At the MACE-MPA-0 (machine-learned potential) level, tetragonal Sr2IrH5 [I4mm] shows a ΔH_f of -0.6 eV per atom.